compound  space group  method  result
Ni2CaGeAs  No. 107  DFT (r2SCAN)  principal EFG component V_zz at the As site 11.5 ×10²¹ V/m²; (V_xx − V_yy)/V_zz at the As site 0.00; abs(C_Q) for As 86.2 MHz; frequency of the uppermost As NQR line 43.1 MHz
BaCu2(PO4)2·H2O  No. 19  r2SCAN+U  principal EFG component V_zz at the Ba site -6.34 ×10²¹ V/m²; (V_xx − V_yy)/V_zz at the Ba site 0.62; abs(C_Q) for Ba 36.2 MHz; frequency of the uppermost Ba NQR line 19.2 MHz
GaMgSr  No. 12  DFT (r2SCAN)  principal EFG component V_zz at the Sr site 3.89 ×10²¹ V/m²; (V_xx − V_yy)/V_zz at the Sr site 0.37; abs(C_Q) for Sr 28.7 MHz; frequency of the uppermost Sr NQR line 4.72 MHz; principal EFG component V_zz at the Mg site 0.81 ×10²¹ V/m²; (V_xx − V_yy)/V_zz at the Mg site 0.90
SnIn2Sr8  No. 71  DFT (r2SCAN)  principal EFG component V_zz at the In site 7.31 ×10²¹ V/m²; (V_xx − V_yy)/V_zz at the In site 0.79; abs(C_Q) for In 136 MHz; frequency of the uppermost In NQR line 21.6 MHz; principal EFG component V_zz at the Sn site -7.74 ×10²¹ V/m²; (V_xx − V_yy)/V_zz at the Sn site 0.19
In3AgRh2La3  No. 189  DFT (r2SCAN)  principal EFG component V_zz at the In site -3.33 ×10²¹ V/m²; (V_xx − V_yy)/V_zz at the In site 0.86; abs(C_Q) for In 62.1 MHz; frequency of the uppermost In NQR line 9.70 MHz
Nb3Ga2S6  No. 155  r2SCAN+rVV10  principal EFG component V_zz at the Ga site -3.23 ×10²¹ V/m²; (V_xx − V_yy)/V_zz at the Ga site 0.00; abs(C_Q) for Ga 13.4 MHz; frequency of the uppermost Ga NQR line 6.69 MHz; principal EFG component V_zz at the S site 2.82 ×10²¹ V/m²; (V_xx − V_yy)/V_zz at the S site 0.57
Rb2GeW3O12  No. 5  DFT (r2SCAN)  principal EFG component V_zz at the Rb site -1.56 ×10²¹ V/m²; (V_xx − V_yy)/V_zz at the Rb site 0.30; abs(C_Q) for Rb 5.03 MHz; frequency of the uppermost Rb NQR line 2.55 MHz; principal EFG component V_zz at the Ge site -1.13 ×10²¹ V/m²; (V_xx − V_yy)/V_zz at the Ge site 0.52
Bi2TmO4I  No. 123  DFT (r2SCAN)  principal EFG component V_zz at the Bi site -22.2 ×10²¹ V/m²; (V_xx − V_yy)/V_zz at the Bi site 0.00; abs(C_Q) for Bi 226 MHz; frequency of the uppermost Bi NQR line 37.7 MHz; principal EFG component V_zz at the O site 6.19 ×10²¹ V/m²; (V_xx − V_yy)/V_zz at the O site 0.83
Pa2H2SeS  No. 164  DFT (r2SCAN)  principal EFG component V_zz at the H site -0.52 ×10²¹ V/m²; (V_xx − V_yy)/V_zz at the H site 0.00; abs(C_Q) for H 0.036 MHz; frequency of the uppermost H NQR line 0.027 MHz; principal EFG component V_zz at the Se site 3.14 ×10²¹ V/m²; (V_xx − V_yy)/V_zz at the Se site 0.00
InB3O6  No. 72  DFT (r2SCAN)  principal EFG component V_zz at the In site 6.53 ×10²¹ V/m²; (V_xx − V_yy)/V_zz at the In site 0.67; abs(C_Q) for In 122 MHz; frequency of the uppermost In NQR line 19.6 MHz
PtGe  No. 194  DFT (r2SCAN)  principal EFG component V_zz at the Ge site 2.83 ×10²¹ V/m²; (V_xx − V_yy)/V_zz at the Ge site 0.00; abs(C_Q) for Ge 13.4 MHz; frequency of the uppermost Ge NQR line 2.24 MHz
PdAs2F12  No. 2  r2SCAN+rVV10  principal EFG component V_zz at the As site -6.28 ×10²¹ V/m²; (V_xx − V_yy)/V_zz at the As site 0.85; abs(C_Q) for As 47.2 MHz; frequency of the uppermost As NQR line 26.3 MHz
Pr4K5Si4O16F  No. 82  DFT (r2SCAN)  principal EFG component V_zz at the Si site 0.95 ×10²¹ V/m²; (V_xx − V_yy)/V_zz at the Si site 0.28; principal EFG component V_zz at the F site -3.28 ×10²¹ V/m²; (V_xx − V_yy)/V_zz at the F site 0.00
TiCs2Br4Cl2  No. 12  r2SCAN+rVV10  principal EFG component V_zz at the Cs site 2.30 ×10²¹ V/m²; (V_xx − V_yy)/V_zz at the Cs site 0.65; abs(C_Q) for Cs 0.191 MHz; frequency of the uppermost Cs NQR line 0.039 MHz; principal EFG component V_zz at the Ti site -2.29 ×10²¹ V/m²; (V_xx − V_yy)/V_zz at the Ti site 0.07
Mn8MoSc3  No. 1  DFT (r2SCAN)  principal EFG component V_zz at the Mo site 2.22 ×10²¹ V/m²; (V_xx − V_yy)/V_zz at the Mo site 0.91; abs(C_Q) for Mo 1.18 MHz; frequency of the uppermost Mo NQR line 0.317 MHz
PaSc2Rb2Te6  No. 12  r2SCAN+rVV10  principal EFG component V_zz at the Rb site -3.69 ×10²¹ V/m²; (V_xx − V_yy)/V_zz at the Rb site 0.15; abs(C_Q) for Rb 11.9 MHz; frequency of the uppermost Rb NQR line 5.98 MHz; principal EFG component V_zz at the Sc site -0.30 ×10²¹ V/m²; (V_xx − V_yy)/V_zz at the Sc site 0.20
TiAgAl2  P4/mmm  DFT (r2SCAN)  principal EFG component V_zz at the Ti site -0.24 ×10²¹ V/m²; (V_xx − V_yy)/V_zz at the Ti site 0.00; abs(C_Q) for Ti 1.45 MHz; frequency of the uppermost Ti NQR line 0.310 MHz; principal EFG component V_zz at the Ag site 7.88 ×10²¹ V/m²; (V_xx − V_yy)/V_zz at the Ag site 0.00
Cu2TmGe2  No. 139  DFT (r2SCAN)  principal EFG component V_zz at the Cu site -0.82 ×10²¹ V/m²; (V_xx − V_yy)/V_zz at the Cu site 0.00; abs(C_Q) for Cu 4.38 MHz; frequency of the uppermost Cu NQR line 2.19 MHz; principal EFG component V_zz at the Ge site 5.13 ×10²¹ V/m²; (V_xx − V_yy)/V_zz at the Ge site 0.00
PbNaRbF6  No. 149  DFT (r2SCAN)  principal EFG component V_zz at the Rb site -1.62 ×10²¹ V/m²; (V_xx − V_yy)/V_zz at the Rb site 0.00; abs(C_Q) for Rb 5.22 MHz; frequency of the uppermost Rb NQR line 2.61 MHz; principal EFG component V_zz at the Na site 0.42 ×10²¹ V/m²; (V_xx − V_yy)/V_zz at the Na site 0.00
GaVSc2C  No. 123  DFT (r2SCAN)  principal EFG component V_zz at the C site -1.59 ×10²¹ V/m²; (V_xx − V_yy)/V_zz at the C site 0.00
AuYBaSe2S  No. 63  r2SCAN+rVV10  principal EFG component V_zz at the Ba site 0.79 ×10²¹ V/m²; (V_xx − V_yy)/V_zz at the Ba site 0.72; abs(C_Q) for Ba 4.49 MHz; frequency of the uppermost Ba NQR line 2.43 MHz; principal EFG component V_zz at the Y site 2.39 ×10²¹ V/m²; (V_xx − V_yy)/V_zz at the Y site 0.61
C10H10N2O  P-1  r2SCAN+rVV10  principal EFG component V_zz at the O site -13.6 ×10²¹ V/m²; (V_xx − V_yy)/V_zz at the O site 0.43; abs(C_Q) for O 8.44 MHz; frequency of the uppermost O NQR line 2.45 MHz
LaNi2Zn2  I4/mmm  DFT (r2SCAN)  principal EFG component V_zz at the La site 4.70 ×10²¹ V/m²; (V_xx − V_yy)/V_zz at the La site 0.00; abs(C_Q) for La 23.4 MHz; frequency of the uppermost La NQR line 5.01 MHz; principal EFG component V_zz at the Ni site -2.84 ×10²¹ V/m²; (V_xx − V_yy)/V_zz at the Ni site 0.00
SnPdAg2F8  No. 2  DFT (r2SCAN)  principal EFG component V_zz at the Ag site 3.16 ×10²¹ V/m²; (V_xx − V_yy)/V_zz at the Ag site 0.72; principal EFG component V_zz at the Sn site 13.0 ×10²¹ V/m²; (V_xx − V_yy)/V_zz at the Sn site 0.38